First-principles data

[HSE06 on r2SCAN geometries] SiGe in F-43m, recoiling Ge atom, bonded to 4 Si, 144-atom cell at 0 K, kicked along [-0.2 -1 -0.57], 29° from pointing at a bonded neighbour, on a line that passes 1.2 Å from the Si atom 2.1 Å ahead, one trajectory after a recoil of 22.6 eV (remark: not checked against measurements): potential energy over the perfect crystal's (at the trajectory's highest frame) = 20.51 eV
[r2SCAN molecular dynamics] cubic Si in Fd-3m, knocked-on silicon atom, PKA bonded to 4 Si, 144-atom supercell, T = 0 K, recoil about 3° off [-2-1-1] and 59° from the direction to a bonded neighbor, impact parameter 0.8 Å with the Si atom 4.4 Å ahead, single trajectory at a PKA energy of 11.9 eV: potential energy over the perfect crystal's (at 38.44 fs) = 8.29 eV, potential energy over the perfect crystal's (at 57.99 fs) = 9.22 eV, potential energy over the perfect crystal's (at 81.61 fs) = 10.53 eV
[RPBE on r2SCAN geometries] Si3N4, knocked-on nitrogen atom, single run in a 182-atom β-Si3N4 supercell at 0 K, 27.1 eV primary knock-on atom not on a threefold axis, with 3 Si nearest neighbours, launched along [-0.28 -0.4 0.68 1], 27° from head-on with one of them, on a line missing the N atom 2.8 Å ahead by 0.5 Å (remark: not checked against measurements): potential energy over the perfect crystal's (at the trajectory's highest frame) = 18.72 eV
[HSE06 on r2SCAN geometries] cubic MgO in Fm-3m, knocked-on oxygen atom, 24.8 eV transferred to an atom coordinated to 6 Mg, single event, 184 atoms per cell, 0 K, initial momentum along [-0.24 -0.73 1], 37° off the direction to a bonded atom, O lying 2.9 Å downrange at a lateral offset of 0.7 Å (remark: not checked against measurements): potential energy over the perfect crystal's (at the trajectory's highest frame) = 19.05 eV
[r2SCAN molecular dynamics] SiC in P63mc, recoiling Si atom, 4H polytype, on one of the polytype's inequivalent sites, bonded to 4 C, 192-atom cell at 0 K, kicked along [-0.2 -0.8 1 0.35], 54° from pointing at a bonded neighbour, on a line that passes 0.7 Å from the Si atom 4.3 Å ahead, one trajectory after a recoil of 67.5 eV: potential energy over the perfect crystal's (at 36.25 fs) = 42.43 eV, potential energy over the perfect crystal's (at 55.51 fs) = 51.60 eV, potential energy over the perfect crystal's (at 82.53 fs) = 46.36 eV, potential energy over the perfect crystal's (at 123.26 fs) = 39.17 eV, potential energy over the perfect crystal's (at 184.46 fs) = 37.20 eV, potential energy over the perfect crystal's (at 276.29 fs) = 32.90 eV
[r2SCAN molecular dynamics] AlN in P63mc, recoiling N atom, wurtzite structure, bonded to 4 Al, 192-atom cell at 0 K, kicked along [-0.37 1 -0.63 0.32], 20° from pointing at a bonded neighbour, on a line that passes 0.7 Å from the Al atom 1.8 Å ahead, one trajectory after a recoil of 39.1 eV: potential energy over the perfect crystal's (at 2.42 fs) = 5.70 eV, potential energy over the perfect crystal's (at 3.41 fs) = 12.83 eV, potential energy over the perfect crystal's (at 5.59 fs) = 19.78 eV, potential energy over the perfect crystal's (at 7.84 fs) = 9.42 eV, potential energy over the perfect crystal's (at 11.87 fs) = 13.39 eV, potential energy over the perfect crystal's (at 17.14 fs) = 16.16 eV